DFT results

Calculations on the (010) surface of NbVC (space group C2/m) (4.5 Å film) with PBEsol yield an electron work function of 3.63 eV.

Calculations on Nb2SnTi (1 1 0) (space group F-43m) (9.3 Å film) with vdW-DF3-opt2 yield an electron work function of 4.48 eV.

Calculations on AlAuCaMg (1 1 0) (space group C2/m) (8.1 Å film) with TASK yield an electron work function of 3.74 eV.

Calculations on the (110) surface of Sc5Au4In (space group P4/mmm) (9.5 Å film) with r2SCAN yield an electron work function of 3.80 eV.

With r2SCAN, we obtain for a thin film exposing the (100) face of NNiSiY (about 7 Å thick (on the ordered crystal's own axes), with Co for the outermost Ni) an electron work function of 3.71 eV.

Calculations on AgPdSi2Sr (1 0 0) (space group I-4m2) (4.3 Å film) with PBEsol yield an electron work function of 3.47 eV.

Calculations on a (110) film of MnNi3Ga (about 8 Å thick (on the ordered crystal's own axes), with Pd for the outermost Ni) with HISS (remark: doubtful) yield an electron work function of 4.42 eV.

Calculations on a sheet of TaMoSe4 (space group Pmma) (4 layers) with HSE06+D3(BJ) yield an electron work function of 5.70 eV.

Calculations on InMgPt2 (1 0 0) (space group I4/mmm) (8.3 Å film) with r2SCAN yield an electron work function of 4.17 eV.

With PBEsol, we obtain for a thin film exposing the (001) face of Fe2Ir5Ni2 (about 11 Å thick (on the ordered crystal's own axes), with Cu for the outermost Fe) an electron work function of 5.24 eV.

Calculations on the (100) surface of Nb4Pt (space group Fmmm) (5.2 Å film) with r2SCAN yield an electron work function of 3.89 eV.

Calculations on the (0001) surface of hexagonal TbH3O3 (space group P63/m) (8.8 Å film) with PBEsol yield an electron work function of 2.71 eV.